When Ti(CH3C(CH3)O) adsorbed on Al-terminated γ-TiAl(110) is calculated with rev-vdW-DF2, the d_Ti–H of the adsorbed species is 2.15 Å, the d_Ti–O of the adsorbed species is 2.01 Å and the d_C–O of the adsorbed species is 1.46 Å.